Calculated properties

We ran LDA on GaTiIr2 [Fm-3m] and found that its density of electronic states g(E) within roughly 0.2 eV on either side of the Fermi level is 1.309 states/eV per atom and its mean magnitude of the group velocity on the Fermi surface is 1.892 10⁵ m/s.